First-principles data

Q: What does r2SCAN give for the (112) face of CuAu-type In₀.₅Ga₀.₅P (P termination above InGa, from the bulk band edges)?
A: The electron affinity (EA) is 3.99 eV.

Q: What does HSE06 give for the (10-1) surface of C17H9Cl2NO3Pb [P-1] (ending in HCl (out of C2OH2Cl) over H (out of CH2), CH (out of CH2), C2OH (out of C2OH2Cl) and C, from the bulk band edges)?
A: The electron affinity (EA) is 4.32 eV.